Calculated properties

| formula | symmetry | case | theory | result |
|---|---|---|---|---|
| MoSr<sub>2</sub>H<sub>2</sub> | Fmmm | - | DFT-HSE06 | near-Fermi-level density of states (DOS, window half-width ≈ 0.4 eV) 0.401 states/eV per atom; DOS spin polarization near E<sub>F</sub> -15.01 %; highest zone-center phonon frequency of the computed cell 953.2 cm⁻¹; max. atomic spin moment m<sub>s</sub> 4.338 μ_B |
| Sn5SSe3Te | R3m | -0.75% uniaxial strain along [0001] | DFT-r2SCAN | lowest q = 0 optical phonon frequency ν<sub>opt</sub> (minus sign if imaginary) -67.54 cm⁻¹ |